DFT results

crystal, symmetry, case, theory, remark, result
Ag2Cu7, C2/m, -, DFT-PBEsol, -, lowest optical phonon frequency at Γ (imaginary shown as negative) 79.36 cm^-1
Ag4Al, I4/m, "(101) surface, 10.2 Å film", DFT (LDA), doubtful, mean density of states in a window of roughly ±0.2 eV centred on E_F 0.346 states/eV per atom
beta-molybdenum disilicide, -, "Cu atom occupying a Mo lattice site (Cu_Mo), 1 out of 9", WC, -, calculated gap between the highest occupied and lowest unoccupied levels 0.000 eV
Hg2Mo2O7, P2/c, "Cd atom occupying a Hg lattice site (Cd_Hg), 1 out of 8", r2SCANh, -, calculated largest energy gap near the Fermi level 2.784 eV; calculated gap between the highest occupied and lowest unoccupied levels 2.784 eV
Mg3MnO4, I4/mmm, -, SevenNet-0 (machine-learned potential), not the ground state; without LO-TO splitting, highest optical phonon frequency at Γ 419 cm^-1
LaCuO3(010) slab, Ama2, 19.0-Å-thick slab, r2SCAN+rVV10, -, calculated energy band gap 0.8 eV
ZrAgZnSn, Pmmm, -, DFT-PBEsol, -, mean density of states in a window of roughly ±0.4 eV centred on E_F 0.360 states/eV per atom
Pd4Te(110) slab, P-42_1c, 11.4-Å-thick slab, r2SCAN+SOC, -, mean density of states in a window of roughly ±0.2 eV centred on E_F 0.806 states/eV per atom
PdNiAu2Sn4, P2/m, "Al atom occupying a Sn lattice site (Al_Sn) (6-fold site), 1 out of 16", r2SCAN+SOC, doubtful: it includes the strain energy of another functional's geometry, energy of substitution -0.3 eV
PbSn5Te6, C2/m, -, HSEsol, -, calculated min. direct gap 0.372 eV
MgHgZnS3, Imm2, "(100) surface, 7.9 Å film", PBEsol+D3(BJ)+U, -, conduction band minimum below the vacuum level 4.3 eV
CoPd2Ni, R3m, -, PET-OMat-S (machine-learned potential), -, incompressibility 171 GPa
Hf2PSe2, R-3m, "Zr atom occupying a Hf lattice site (Zr_Hf), 1 out of 14", DFT (r2SCAN), doubtful: it includes the strain energy of another functional's geometry, energy of substitution -0.2 eV
CaRh2, Fd-3m, "Cd atom occupying a Ca lattice site (Cd_Ca), 1 out of 8", DFT (r2SCAN), -, mean density of states in a window of roughly ±0.4 eV centred on E_F 0.907 states/eV per atom
SrSc4Zn5, P4/mmm, -, DFT-PBEsol, -, C33 106.3 GPa; C44 52.09 GPa; ν (Hill average) 0.255; longitudinal wave speed c_L in a polycrystal 4.893 km s⁻¹; polycrystalline shear wave velocity 2.807 km s⁻¹; elastic Debye temperature θ_D 344.7 K
B5P2AsSb2, C2, "(100) surface, 7.7 Å film", SCAN, -, E_vac − E_VBM 5.0 eV
ZnO, F-43m, "Ni substituting for Zn, 1 in 27", SOGGA, -, net spin magnetisation per cell 2.074 μB; maximum local spin moment 1.552 μB
In4Pb3GeTe4, Pm, -, vdW-DF3-opt1, doubtful: it includes the strain energy of another functional's geometry, enthalpy of formation -0.1 eV/atom
Ti2NiAl, P4/mmm, -, mBEEF, -, mean density of states in a window of roughly ±0.4 eV centred on E_F 1.030 states/eV per atom
tetragonal LaVO4, I41/amd, "Ru substituting for V, 1 in 6", MS-B86bl, -, net spin magnetisation per cell 1 μB; maximum local spin moment 0.612 μB
ScCo2, Fd-3m, "neutral Sc-on-Co antisite (Sc_Co), 24 atoms per supercell", hybrid DFT (HSE06), "doubtful: the cells may be in different spin or electronic states, so their differences needn't come from the stated change", mean density of states in a window of roughly ±0.4 eV centred on E_F 0.396 states/eV per atom; spin polarization around the Fermi energy 2.85 %; net spin magnetisation per cell 17.83 μB; maximum local spin moment 1.863 μB
NbTi5C6, P2/m, "neutral Nb-on-Ti antisite (Nb_Ti) (site 2 of 3), pure-element reservoirs, 24-atom supercell", TM, doubtful: it includes the strain energy of another functional's geometry, formation energy 0.4 eV
ordered MgPbS1.5Se0.5, Pm, "Br atom occupying a S lattice site (Br_S) (site 3 of 3), 1 out of 12", DFT (r2SCAN), -, a 6.846 Å; lattice parameter b 3.932 Å; c lattice constant 7.220 Å; average distance from the dopant site to its 3 nearest neighbors 2.740 Å; change in average atomic volume 1.385 %
Sr2TeH2(100) slab, I4/mmm, 6.2-Å-thick slab, hybrid DFT (HSE06), "doubtful: the run may have ended in a false, metastable or unconverged electronic or spin state", calculated min. direct gap 1.073 eV
SrSbO2Cl(010) slab, P2_1/m, 8.3-Å-thick slab, DFT (r2SCAN), -, E_vac − E_VBM 5.6 eV
Sn2NiF6, -, "Pt substituting for Ni in a sheet, 1 in 4", hybrid DFT (HSE06), -, conduction band minimum below the vacuum level 4.0 eV
Pd2Ge, P31m, "Sb atom occupying a Pd lattice site (Sb_Pd) (11-fold site), 1 out of 18", DFT-PBEsol, -, mean density of states in a window of roughly ±0.4 eV centred on E_F 0.253 states/eV per atom
Zr6CoAs2, P31m, "neutral As vacancy (V_As), pure-element reservoirs, 27-atom supercell", AM05, doubtful: it includes the strain energy of another functional's geometry, formation energy 4.8 eV
PtCd2Ag2, Cm, -, DFT-PBEsol, -, enthalpy of formation -0.1 eV/atom
PrTiGe, P4/nmm, "(100) surface, 8.0 Å film", DFT-PBEsol, -, surface energy γ 1.4 J/m2
LiCu2Si(110) slab, Fm-3m, 4.0-Å-thick slab, rMS-RPBEl, -, workfunction 3.3 eV
Hf7Ta, Im-3m, -, DFT (r2SCAN), -, enthalpy of formation 0.2 eV/atom